Li₂MnCrO₄ (space group C2/c, #15)
functional: r²SCAN
net magnetic moment μ: 0.0 μB/atom

TiW₇ (space group Im-3m, #229), (110)-oriented surface
functional: r²SCAN
γ_surf: 3.4 J/m2

CdGaSbTe (space group R3m)
functional: AMSET without the carriers' screening of phonons (r2SCAN's bands fitted to HSE06's, with spin-orbit coupling)
μp at 600 K from AMSET: 125 cm²/(V s)
(S²σ)_max for hole doping (AMSET, T = 600 K): 22.3 μW/(cm K²)
Seebeck coefficient calculated with AMSET at 600 K and a hole concentration of 10¹⁹ cm⁻³: 296 μV/K
peak p-type ZT at 600 K with an assumed lattice thermal conductivity: 0.67
hole mobility μh at 600 K along the second-highest-mobility axis (AMSET): 160 cm²/(V s)
polar optical phonon scattering rate of holes in the pure crystal at 600 K: 36.2 per ps

Rb2Nb3Cl9 (space group C2/m)
functional: HSE06, with r2SCAN's spin-orbit correction
calculated photodiode band gap: 1.53 eV

Y₂In₂Se₅ (space group P-3m1, #164)
functional: r2SCAN+rVV10
density: 5.49 g cm⁻³
energy relative to the most stable decomposition products: 128 meV per atom
cohesive energy: 4.44 eV/atom
electronic density of states at the Fermi level N(EF): 0.24 per eV per atom

CsCl-type RuAl, (110)-oriented surface
functional: r²SCAN
γ_surf: 2.4 J/m2

Zn₅Te₄S (space group I-4, #82)
functional: r²SCAN
density: 5.44 g cm⁻³
energy relative to the most stable decomposition products: 23 meV per atom
cohesive energy: 2.57 eV/atom

CuSbS (space group Pnma, #62)
functional: r²SCAN
EPC constant λ at a p-type doping level of 0.05 holes/atom (r2SCAN): 0.222
r2SCAN ωln for hole doping of 0.05 per atom: 9.4 meV
superconducting critical temperature Tc at a hole doping of 0.05 per atom (anisotropic theory, r2SCAN): 0.0 K
superconducting Tc at 0.05 holes/atom (r2SCAN): 0.0 K